{"compound": "pristine NiAl(110)", "system": "ordered monolayer of the alkyne C6H10 (R-C≡CH → RCC* + ½ H2, R = butyl)", "method": "optB88-vdW on rev-vdW-DF2 geometries", "remark": "this kind of calculation missed its lab check", "packing density with the lowest energy per molecule (out of 3.46 and 4.33) [molecules/nm²]": 4.33}
{"compound": "bare TiC(100)", "system": "ordered monolayer of the phosphonic acid C8H19O3P (R-PO(OH)2 → RPO3H* + ½ H2, R = octyl)", "method": "BEEF-vdW on rev-vdW-DF2 geometries", "remark": "this kind of calculation missed its lab check", "packing density with the lowest energy per molecule (out of 3.06, 3.57 and 4.29) [molecules/nm²]": 3.57}